Simulation summary

r2SCAN on HSE06 geometries gives Si_{C} in 3C-SiC (3C polytype, charge +1, spin 1/2, about Cs symmetry, nucleus: C with 4 Si at 1.88 to 1.89 Å, 3.12 Å from the atom with the most spin) (remark: in a test radical the isotropic part was over 25% off the all-electron value) an isotropic ¹³C hyperfine coupling a of 6.94 MHz and an axial ¹³C hyperfine coupling b (A∥ = a + 2b) of 4.10 MHz. r2SCAN on HSE06 geometries predicts that B on C's site next to Sn on C's site in C in Fd-3m (charge 0, spin 1/2, about C3v symmetry, nucleus: C with 3 C at 1.50 to 1.51 Å and 1 Sn at 1.89 Å, 3.16 Å from the atom with the most spin, mean of 3 alike) (remark: in a test radical the isotropic part was over 25% off the all-electron value) has an isotropic ¹³C hyperfine coupling a of 6.21 MHz and an axial ¹³C hyperfine coupling b (A∥ = a + 2b) of 4.20 MHz.